Simulation summary

Ir(CH$_{2}$CHCH$_{2}$)$_{3}$* dissociation to Ir(CH$_{2}$CHCH$_{2}$)$_{2}$(CH$_{2}$CCH$_{2}$)* + H* on H/Ir(211) with an initial coverage of 5.5 H atoms/nm², A = 1.82 nm² by harmonic transition-state theory on r²SCAN+rVV10//rev-vdW-DF2 (remark: the same calculation in rev-vdW-DF2 missed its lab check on clean surfaces' barriers; any barrier to entering the layer is left out; may be too fast, as any rise to the separated fragments isn't counted) -> base-10 logarithm of the reaction probability per incident gas molecule at 300 °C, if not blocked by the layer 0.0
reaction HI* → H* + I* on Rh(111) precovered with 2.5 Me-amd per nm², 1.57 nm² cell, Me-amd: N,N'-dimethylacetamidinate by harmonic transition-state theory on rev-vdW-DF2 (remark: this method missed its lab check on clean surfaces' barriers; any barrier to entering the layer is left out; the saddle is mainly another motion than the bond's breaking) -> base-10 logarithm of the reaction probability per incident gas molecule at 300 °C, if not blocked by the layer 0.0
reaction Mo(CH2CHCH2)Cp(CO)2* → Mo(CH2CHCH2)Cp(CO)* + CO* on Mo(110) precovered with 11.4 O per nm², A = 1.75 nm² by harmonic transition-state theory on RPBE//rev-vdW-DF2 (remark: the layer has a lower arrangement that the search missed; the layer rearranges into a higher form than its reference, and a lower one may exist; only an estimate, as no saddle converged; may be too fast, as any rise to the separated fragments isn't counted) -> base-10 logarithm of the reaction probability per incident gas molecule at 300 °C, if not blocked by the layer -38.7
reaction Ru(EtCp)2* → Ru(cyclo[C(CH2CH3)CCHCHCH])(EtCp)* + H* on Ru(10-15) precovered with 5.9 NH per nm², A = 1.69 nm² by harmonic transition-state theory on r²SCAN+rVV10//rev-vdW-DF2 (remark: the same calculation in rev-vdW-DF2 missed its lab check on clean surfaces' barriers; the layer rearranges into a higher form than its reference, and a lower one may exist; the search may have missed a lower arrangement of the layer; the barrier may be too low, as DFT didn't follow the whole path; may be too fast, as any rise to the separated fragments isn't counted) -> base-10 logarithm of the reaction probability per incident gas molecule at 300 °C, if not blocked by the layer 0.0